elementary step MoO(OH)Br2* + H* → MoOBr2* + H2O* on Mo(111)
functional: RPBE//rev-vdW-DF2
remark: the barrier may be far too high, as the path may not begin at the reactant's lowest pose; only an estimate, as no saddle converged; further bonds break past the saddle
barrier height from the separately adsorbed reactants: 1.12 eV

elementary step CH3C(O)NCH* + O* → CH3C(O)NC* + OH* on Ru(10-15)
functional: rev-vdW-DF2
remark: this method missed its lab check
barrier height from the separately adsorbed reactants: 1.40 eV